In5AlAs6 (P31m), neutral As vacancy (site 3 of 3), 36-atom cell | r²SCAN+D3(BJ)-ATM (remark: doubtful) | total spin moment per cell: 0.250 μB | maximum spin magnetic moment on a single atom: 0.020 μB
Ca4Zn3In (I4/mmm), neutral Ca vacancy, 32-atom cell, from the pure elements | GGA-PBEsol (remark: doubtful) | formation enthalpy: 1.62 eV
HfTi4N4 (I4/m), (001) surface, 4.2 Å film | r2SCAN meta-GGA | work function: 2.67 eV
Mg3IrAu2(110) surface (P4/mmm), thickness t = 11.0 Å | HSE06 hybrid DFT | calculated VBM–CBM gap: 0.00 eV
Ti5Ni3(110) surface (P4/mmm), thickness t = 4.2 Å | HSE06 hybrid DFT | work function: 3.93 eV
ZrTa2Nb3 (P4/mmm), Va_Zr^0 center, calculated in a cell of 24 atoms | HSE06 hybrid DFT | DOS within ~0.4 eV of EF: 1.127 states/eV per atom
CuInAl4O8 (F-43m) | HISS | calculated energy separation between the highest filled and lowest empty states: 2.615 eV
Ag7In3 (P-1), Va_Ag^0 center (site 1 of 4), 30-atom cell, In-rich growth conditions | GGA-PBEsol | formation enthalpy: 0.46 eV
Pb2Sn2SeTe3(100) surface (C2/m), thickness t = 21.8 Å | HSE06 hybrid DFT (remark: doubtful: it includes the strain energy of another functional's geometry) | E_surf: 0.33 J m⁻²
SrIrZnSn(11-20) surface (R3m), thickness t = 6.6 Å | HSE06 hybrid DFT | work function: 3.30 eV
MgNiSi3 (C2/m) | GGA-PBEsol | DOS within ~0.4 eV of EF: 0.254 states/eV per atom
Cu2ZnBr4 (P-42m) | PET-OMat-S+D3(BJ) (machine-learned potential) | formation energy: -0.68 eV/atom
half-Heusler ZrPdGe | r2SCAN meta-GGA | mh* (harmonic average over directions): 0.469 m0
Mg2Pd4AuBi(11-20) surface (R-3m), thickness t = 4.5 Å | PET-OMat-S (machine-learned potential) | E_surf: 0.83 J m⁻²
MnCo3 (P-6m2) | PET-OMat-S (machine-learned potential) | C44: 92.17 GPa | Poisson's ratio (Hill): -0.010 | longitudinal sound speed in the polycrystalline material: 4.825 km s⁻¹ | speed of sound (shear waves, polycrystal): 3.428 km s⁻¹ | Debye temperature (elastic): 502.7 K
ZrTi3N4(100) surface (I4/mmm), thickness t = 10.8 Å | r2SCAN meta-GGA | DOS within ~0.2 eV of EF: 0.410 states/eV per atom